Simulation summary

Crystal, Symmetry, Method, Result
HgC3NH4Cl2, P-1, r2SCAN+rVV10, C44 11.5 GPa; C55 4.1 GPa; C66 5.3 GPa; C14 0.3 GPa; C15 -0.3 GPa; C16 0.4 GPa
Ca₄Ag₃Al, "Pmm2, no. 25", r²SCAN, C11 38.7 GPa; C12 34.4 GPa; C13 26.5 GPa; C22 56.1 GPa; C23 33.8 GPa; C33 56.9 GPa
Mg₄Rh₂In₃, "C2/m, no. 12", r²SCAN, C44 47.3 GPa; C55 21.4 GPa; C66 42.4 GPa; C15 -16.1 GPa; C25 0.6 GPa; C35 -9.8 GPa
IrAl₂, "Cmcm, no. 63", r²SCAN, C11 302 GPa; C12 124 GPa; C13 127 GPa; C22 347 GPa; C23 70.7 GPa; C33 347 GPa